Calculated properties

crystal; case; method; remark; energy of segregation from the most favorable bulk Ir site (negative for exothermic segregation) [eV]
high-Σ asymmetric grain boundary in fcc Ir (Σ75, 52.2°, planes (3 -4 0)/(2 -11 10)) with interstitial O; site ranked 68 of 132 from the most stable by a learned potential, 0.9 solute atoms per nm²; PBEsol; not checked against measurements; -0.59